First-principles data

r2SCAN+SOC gives TiVSn in I4/mmm, tetragonal a magnetocrystalline anisotropy constant of 0.12 MJ/m³ and a magnetic anisotropy energy (MAE) of 0.041 meV per magnetic atom.